First-principles data

Crystal; Space group; Case; Functional; Magnetic-ion share of the DMFT DOS at the gap edge where that share is smaller (0 if gapless or if a wide band sets the gap) [%]
IrMgO4; P2_1/c; double counting: following, kelvin: 600; r2SCAN+DMFT at 600 K; 0.00
AsMnRu; P-62m; double counting: fixed, kelvin: 600; r2SCAN+DMFT at 600 K with a fixed double counting; 0.00
CoMn3Si4; R3; j: 0.95, double counting: fixed, kelvin: 600; r2SCAN+DMFT at 600 K with J = 0.95 eV and a fixed double counting; 0.00
pyrochlore Gd2Mo2O7; -; double counting: following, kelvin: 600; r2SCAN+DMFT at 600 K; 0.00
Fe5B3; I4/mcm; u: 6.6, double counting: fixed, kelvin: 300; r2SCAN+DMFT at 300 K with U = 6.6 eV and a fixed double counting; 0.00
CoBe3; I4/mmm; double counting: fixed, kelvin: 600; r2SCAN+DMFT at 600 K with a fixed double counting; 0.00
double perovskite Ba2CaO6Os; -; double counting: following, kelvin: 600; r2SCAN+DMFT at 600 K; 0.00
Co2GaTa; Fm-3m; double counting: fixed, kelvin: 600; r2SCAN+DMFT at 600 K with a fixed double counting; 0.00
Co5Ga; C2/m; double counting: fixed, kelvin: 600; r2SCAN+DMFT at 600 K with a fixed double counting; 0.00
ZrMnGe2; Pbam; u: 6.3, j: 0.95, double counting: fixed, kelvin: 600; r2SCAN+DMFT at 600 K with U = 6.3 eV, J = 0.95 eV and a fixed double counting; 0.00
Mn4Rh2As3; Amm2; double counting: fixed, kelvin: 600; r2SCAN+DMFT at 600 K with a fixed double counting; 0.00
Ni5Pt7; C2/m; double counting: fixed, kelvin: 600; r2SCAN+DMFT at 600 K with a fixed double counting; 0.00
CsFe4As2; R-3m; double counting: fixed, kelvin: 600; r2SCAN+DMFT at 600 K with a fixed double counting; 0.00